DFT results

| Compound | Case | Functional | Remark | log10 θ_eq of the intact molecule at 250 °C, neglecting reactions |
|---|---|---|---|---|
| methylated amorphous SiO2 as a model for SiOCH, with 2.8 Si–CH3 nm⁻² and 1.4 OH nm⁻² | (tert-butylimido)tris(dimethylamido)tantalum adsorbed, lateral cell area 1.45 nm², under 10 Pa of gas | transition-state theory on r2SCAN+rVV10 | not checked against measurements; one patch of a glass that a learned potential made; the slab may have a lower form | -8.8 |